Simulation summary

Crystal  Symmetry  System  Functional  Remark  Result
interstitial H near the interface of SiO2 on the polar faces of 4H-SiC (model 3)  -  4.9 Å into the 4H-SiC from interface 1, the Si face, (0001), of 4H-SiC against SiO2, bonded to 1 C + 1 Si at charge +1, bonded to 3 Si at charge -1  HSE06  one site in one model; a metastable level; this method missed its lab check  transition level above valence band of 4H-SiC (+1/0) 2.43 eV; transition level below conduction band of 4H-SiC (+1/0) 0.70 eV; transition level above valence band of amorphous SiO2 (+1/0) 4.89 eV; transition level below conduction band of amorphous SiO2 (+1/0) 2.59 eV; transition level above valence band of 4H-SiC (0/-1) 1.24 eV; transition level below conduction band of 4H-SiC (0/-1) 1.90 eV
C  Fd-3m  substitutional Y (Y_C), charge +2, spin 3/2, about C3v symmetry, nucleus: Y with 12 C at 2.00 to 2.61 Å, part of the defect, 2.0 Å from the atom with the most spin  r²SCAN on HSE06 geometries  the ground state is unsure  net spin on the atom (in its Voronoi cell) 0.285 electrons
β-N4Si3  P63/m  Al on the Si site complexed with Al on the Si site (Al_Si–Al_Si), charge -1, spin 1/2, about Cs symmetry, nucleus: Si with 4 N at 1.74 Å, 3.33 Å from the atom with the most spin, mean of 2 alike  HSE06  the isotropic part lacks core polarization  principal ²⁹Si hyperfine value (smallest in size) 1.95 MHz; principal ²⁹Si hyperfine value (middle in size) 3.56 MHz; principal ²⁹Si hyperfine value (largest in size) 3.69 MHz
surface step CH3OH* → CH3* + OH* on Mo (321) precovered by 1.2 C6H5C2H5 per nm²  -  1.67 nm² cell, PhEt: ethylbenzene  optB88-vdW//rev-vdW-DF2  not checked against measurements  reaction energy (each species adsorbed separately) -2.38 eV
an O vacancy near the interface of Al2O3 on In0.5Ga0.5As(110)  -  2.5 Å into the amorphous Al2O3 from interface 2, the lower (110) face of In0.5Ga0.5As against Al2O3, at a site bonded to 3 Al, Fermi level at the VBM of In0.5Ga0.5As, against O2 molecules  HSE06  one site in one model; includes a wider rearrangement of the stack; not converged with the cell's size; a lower structure may be missing; not checked against measurements  formation energy (charge +2) 4.99 eV
Rh(100): BH2OC(CH3)(CHC(CH3)(O))* -> BHOC(CH3)(CHC(CH3)(O))* + H*  -  -  r²SCAN+rVV10//rev-vdW-DF2  the same calculation in rev-vdW-DF2 missed its lab check  energy of the transition state relative to the gas-phase reactant -2.51 eV
gallium zinc oxide (amorphous, 1 Ga per 1 Zn)  -  Ga atom (bonded to 4 O at 1.81 to 1.89 Å) (the higher in coupling of 2 such), pristine structure from quench run 6  r2SCAN  such values missed their lab check; a learned potential made the glass  quadrupole coupling C_Q of ⁷¹Ga -15.9 MHz; field-gradient asymmetry η 0.55
gas-phase oxidative addition Rh(EtCp)(CO) + CH3CH2I → Rh(C2H5)(EtCp)I(CO)  -  -  PW6B95-D3(BJ)//ωB97X-D3(BJ)  the same calculation in ωB97M-V missed its lab check on transition metals' reaction enthalpies  reaction enthalpy at 298 K -194.1 kJ/mol
AlNi  Pm-3m  tin atoms randomly occupying aluminum lattice sites, c = 11.8/100 per lattice site, or 24% relative to Al sites only  PBEsol  -  density of states at the Fermi level 0.34 states/(eV atom)
rutile SnO2  P42/mnm  Cr on Sn's site, net spin 2 μB at charge 0 and 3 μB at charge -1  r2SCAN  this method missed its lab check  transition level above valence band (0/-1) 1.28 eV; transition level below conduction band (0/-1) 0.50 eV
alpha-quartz O2Si  P3221  Re on the Si site (Re_Si), charge +1, spin 1, about C2 symmetry, nucleus: O with 2 Si at 1.60 to 1.62 Å, 3.99 Å from the atom with the most spin, mean of 2 alike  HSE06  -  principal ¹⁷O hyperfine value (smallest in size) -0.02 MHz; principal ¹⁷O hyperfine value (middle in size) -0.08 MHz; principal ¹⁷O hyperfine value (largest in size) -1.08 MHz; core-polarization part of the isotropic ¹⁷O hyperfine coupling 0.17 MHz
single titanium adatom at an A-type step, with its square microfacet, on Re(0001)  -  -  transition-state theory on r²SCAN+rVV10  this method missed its lab check on barriers  rate per path of hopping along the step's foot (25 °C) 1.7e+07 s⁻¹; rate per path of hopping along the step's foot (100 °C) 2.2e+08 s⁻¹; rate per path of hopping along the step's foot (250 °C) 3.9e+09 s⁻¹; rate per path of hopping along the step's foot (400 °C) 1.9e+10 s⁻¹
in-plane Re diffusion at the Rh(111)/TiN(111) coincidence interface (Ti-terminated TiN)  -  lattices matched 16:13 by surface cells, in-plane rotation 13.9°, TiN lattice strained to fit by -0.4% and -0.4%  RPBE  the same calculation in r2SCAN missed its lab check; an idealized interface; metastable, as the host can rebuild around the defect; not relaxed in its magnetic state  energy of the pair of substitutional Re and a vacancy on Rh sites above the most stable state of Re there 1.31 eV
gaseous Al(acac)  -  name: (acetylacetonato)aluminium  G0W0@ωB97X-D3(BJ)//ωB97X-D3(BJ)  not checked against measurements  binding energy of occupied level 8 (counted from the highest, with levels of like energy grouped) 14.9 eV; binding energy of occupied level 9 (counted from the highest, with levels of like energy grouped) 14.9 eV; binding energy of occupied level 10 (counted from the highest, with levels of like energy grouped) 15.2 eV; binding energy of occupied level 11 (counted from the highest, with levels of like energy grouped) 15.4 eV; binding energy of occupied level 12 (counted from the highest, with levels of like energy grouped) 15.8 eV; binding energy of occupied level 13 (counted from the highest, with levels of like energy grouped) 16.9 eV
reaction Sc(CH3C(O)CHC(CH2)O)(acac)2* → Sc(acac)2* + CH3C(O)CHC(CH2)O* on Sc/Si-terminated ScSi(010) (axes c < a < b)  -  acac: acetylacetonate  r²SCAN+rVV10//rev-vdW-DF2  the same calculation in rev-vdW-DF2 missed its lab check; the saddle has no imaginary mode on a rigid slab  activation barrier from the adsorbed reactant 0.96 eV
single In-for-Si substitution in the surface plane of Ti5Si3(0001) with mixed Si/Ti termination  -  In moves off-site on relaxation  r²SCAN+rVV10 on rescaled rev-vdW-DF2 geometries  the same calculation in rev-vdW-DF2 missed its lab check on pure metals; the slab may have a lower magnetic state; reference state: run without spin, though it may be magnetic  segregation energy (from the like site 5.1 Å deep, negative if this site is favored) -1.05 eV
isolated W adatom on 1 ML pseudomorphic Ru/W(110)  -  -  PBEsol  the clean slab's structure differs between functionals; the added element's arrangement is assumed  distance to the nearest Ru atom (at the easiest hop's saddle) 2.35 Å; height above the clean surface's outermost atom (at the easiest hop's saddle) 1.03 Å; Bader charge (at the easiest hop's saddle) 0.42 e; magnitude of its Hirshfeld spin moment (at the easiest hop's saddle) 0.00 μB
amorphous InGaZnO4 of low density (4.75 g/cm³)  -  O atom (bonded to 1 In, 1 Ga and 2 Zn; 3.11 Å from the defect) at two interstitial H from a split H2 (charge 0; as one H on metal and a hydroxyl; the metals nearest to either H are In at 1.7 Å, Zn at 2.4 Å, Zn at 2.4 Å, In at 2.8 Å and Zn at 3.4 Å)  r2SCAN  not checked against measurements; a learned potential made the glass; the structure isn't a minimum in HSE06; with the core hole its sign may differ  initial-state O 1s binding-energy shift (relative to its element's mean in the defect-free film) 0.76 eV; initial-state O 1s binding-energy shift (relative to the same atom without the defect) -0.03 eV
Al(CH3)2Cl adsorbed on Al-terminated θ-CuAl2(001) precovered with 2.2 hexafluoroacetylacetonate groups per square nanometre  -  1.83 nm² cell, hfac: hexafluoroacetylacetonate  rev-vdW-DF2  this method missed its lab check on clean surfaces; the layer rearranges into a lower form than its reference; the layer has a lower arrangement that the search missed; the search may have missed a lower arrangement of the layer  adsorption energy (negative if bound) -0.90 eV
indium gallium oxide (amorphous, 1 In per 1 Ga)  -  O atom (bonded to 3 In; 3.03 Å from the defect) at an O vacancy holding two H (charge 0; as two H on metals; the missing O was bonded to 2 In and 2 Ga; nearest metals Ga at 2.2 Å, Ga at 2.2 Å, In at 2.3 Å, In at 2.8 Å and In at 3.4 Å)  HSE06 on r²SCAN geometries  such values missed their lab check; a learned potential made the glass  quadrupole coupling C_Q of ¹⁷O 5.12 MHz
sapphire (Al2O3)  -  W on the Al site (W_Al), net magnetization 2 μB (q = -1), 1 μB (q = -2)  HISS  one charge is never the lowest (negative U); a lower state was found; such values missed their lab check  relaxation energy (charge -1, from the geometry of charge -2) 2.79 eV; Huang Rhys factor (charge -1, from the geometry of charge -2) 75; effective phonon energy (charge -1, along the -1/-2 configuration coordinate) 34 meV; relaxation energy (charge -2, from the geometry of charge -1) 1.05 eV; Huang Rhys factor (charge -2, from the geometry of charge -1) 26; effective phonon energy (charge -2, along the -1/-2 configuration coordinate) 30 meV
formation of CH3B(CH3)SiCl2CH3 from B(CH3)3 and SiCl2 via gas-phase insertion  -  -  ωB97M-V//ωB97X-D3(BJ)  -  reaction enthalpy at 298 K -124.9 kJ/mol; Gibbs energy of reaction at 100 °C and 1 bar -67.0 kJ/mol; Gibbs energy of reaction at 200 °C and 1 bar -51.4 kJ/mol; Gibbs energy of reaction at 300 °C and 1 bar -36.2 kJ/mol; Gibbs energy of reaction at 400 °C and 1 bar -21.1 kJ/mol
a-In–Ga–Zn–O with cation ratio In:Ga:Zn = 1:3:6  -  O atom (bonded to 2 Ga and 2 Zn at 1.88 to 2.13 Å), pristine structure from quench run 6  r2SCAN  such values missed their lab check; a learned potential made the glass  quadrupole coupling C_Q of ¹⁷O -4.02 MHz; field-gradient asymmetry η 0.27
amorphous SiO2 between Ru(0001) electrodes with 1.1 more O per nm²  -  O atom (bonded to 1 Si at 1.58 Å and 1 La at 2.25 Å with an angle of 110°; bonded to the added La; 3.5 Å into the amorphous SiO2 from the electrode's outer plane) at La on Si's site (2.8 Å into the amorphous SiO2 from the electrode's outer plane) in a stack  PBEsol ΔSCF on r²SCAN geometries  atoms' shifts narrowly missed their lab check; one small model of the interface; the oxide's binding energies are probably too high  core-level O 1s binding energy (from the Fermi level, calibrated to one measured line) 530.23 eV
ferroelectric orthorhombic HfO2  -  Y on the Hf site complexed with Ti on the Hf site (Y_Hf–Ti_Hf), spin-1/2 center with charge 0 and roughly C1 symmetry  PBEsol on HSE06 geometries  a lower, rearranged state exists; the electron may be partly the host's own  net spin on all the Hf atoms -0.02 electrons; net spin on all the O atoms 1.04 electrons; net spin on all the Ti atoms -0.02 electrons; net spin on all the Y atoms 0.00 electrons
amorphous In-Ga oxide (In:Ga = 1:5)  -  H atom (neighbours Ga at 1.74 Å (which has 4 O), Ga at 1.77 Å (4 O); nearest O at 2.41 and 2.42 Å) at an O vacancy with two H 4.2 and 7.2 Å away (charge +2; as one H on metal and a hydroxyl; the missing O was bonded to 3 Ga; the metals nearest to the vacant site are Ga at 1.9 Å, Ga at 2.2 Å, Ga at 2.3 Å, Ga at 3.0 Å and Ga at 3.0 Å)  HSE06 on r²SCAN geometries  such values missed their lab check, which had only other elements; a learned potential made the glass  quadrupole coupling C_Q of ²H -0.041 MHz; field-gradient asymmetry η 0.87
polar orthorhombic (Pca21) Hf0.75Zr0.25O2 with Ba on 6.25% of the cation sites and compensating vacancies on 3.12% of the O sites  -  cell and ions relaxed to zero stress, single Hf23Zr7Ba2O62 SQS cell, single-domain state, 1 along the long axis, 3 along P measured from the fluorite phase  LDA  not checked against measurements  elastic constant C11 377 GPa; elastic constant C22 334 GPa; elastic constant C33 338 GPa; elastic constant C23 111 GPa; elastic constant C13 119 GPa; elastic constant C12 144 GPa
reaction Ru(hfac)2(CO)2* → Ru(hfac)(CO)2* + hfac* on Ru(0001) precovered with 5.0 O per nm²  -  1.59 nm² cell, hfac: hexafluoroacetylacetonate  optB88-vdW//rev-vdW-DF2  the same calculation in rev-vdW-DF2 missed its lab check on clean surfaces' barriers; the barrier may be too high, as the path starts above the reactants' lowest state; the clean surface was searched harder than the layer; DFT didn't follow the whole path; the clean surface's value is doubtful; it binds differently on the clean surface  energy of the transition state less that on the clean surface, both relative to the gas 1.12 eV
indium zinc oxide (amorphous, 1 In per 1 Zn)  -  In atom (bonded to 6 O; 3.56 Å from the defect) at an O vacancy holding two H (charge +2; as one H on metal and a hydroxyl; the missing O was bonded to 2 In and 2 Zn; nearest metals Zn at 1.9 Å, In at 2.1 Å, Zn at 2.6 Å, In at 3.0 Å and In at 3.6 Å)  LAK on r²SCAN geometries  such values missed their lab check, which had only other elements; a learned potential made the glass  quadrupole coupling C_Q of ¹¹⁵In -272 MHz
SiH2I2* dissociation into SiHI2* and H* on Si-terminated CoSi2(111) with 6.3 preadsorbed I atoms per nm²  -  simulation cell of 1.12 nm² in the surface plane  RPBE//rev-vdW-DF2  the layer has a lower arrangement that the search missed; the reactant is unbound in this method, so this means little  activation barrier from the adsorbed reactant 1.31 eV
monoclinic O2Zr  P21/c  missing O atom complexed with Al on the Zr site (v_O–Al_Zr), charge +2, spin 1/2, on the O site with 3 Zr at a mean 2.09 Å, about C1 symmetry, nucleus: O with 3 Zr at 2.02 to 2.23 Å, 2.58 Å from the atom with the most spin  PBEsol on HSE06 geometries  -  isotropic ¹⁷O hyperfine coupling a -12.0 MHz; axial ¹⁷O hyperfine coupling b (A∥ = a + 2b) -12.7 MHz; quadrupole coupling eQVzz/h of ¹⁷O -1.44 MHz; net spin on the atom (in its Voronoi cell) 0.080 electrons
a-In–Ga–Zn–O with cation ratio In:Ga:Zn = 10:1:1  -  In atom (bonded to 5 O; 3.59 Å from the defect) at an O vacancy (charge +2; the missing O was bonded to 2 In and 1 Zn; nearest metals Zn at 2.2 Å, In at 2.3 Å, In at 2.9 Å, Ga at 3.0 Å and In at 3.6 Å)  LAK on r²SCAN geometries  such values missed their lab check, which had only other elements; a learned potential made the glass  quadrupole coupling C_Q of ¹¹⁵In -154 MHz